Computed values

r2SCAN predicts that LiRhPdAs (space group No. 129) has a D_calc of 8.99 g/cm³, a decomposition energy (negative if stable) of 93 meV per atom, an atomization energy per atom of 4.01 eV per atom and a total density of states (TDOS) at EF of 0.54 per eV per atom.
r2SCAN+rVV10 gives Se3I2Br2 (space group No. 2) a D_calc of 4.43 g/cm³, a decomposition energy (negative if stable) of 42 meV per atom and an atomization energy per atom of 2.01 eV per atom.
r2SCAN predicts that Ba2Cd(BO3)2 (space group No. 12) has a D_calc of 5.62 g/cm³, a decomposition energy (negative if stable) of 8 meV per atom and an atomization energy per atom of 5.83 eV per atom.
r2SCAN gives Na2Nb3Tc3Te6 (space group No. 174) a D_calc of 6.47 g/cm³, a decomposition energy (negative if stable) of -24 meV per atom and an atomization energy per atom of 4.45 eV per atom.